Simulation summary

SiHMe3 adsorbed on β-Si3N4(0001) with 6.0 F and 6.0 NH per nm² (coverage 0.67 per nm², intact) was studied in r2SCAN+rVV10, where its energy cost of deforming the surface to its adsorbed geometry equals 0.02 eV, its deformation energy of the adsorbate equals 0.01 eV, its adsorbate-surface interaction energy E_int at the adsorbed geometry equals -0.59 eV and its dispersion component of the adsorption energy from the nonlocal correlation functional equals -0.33 eV.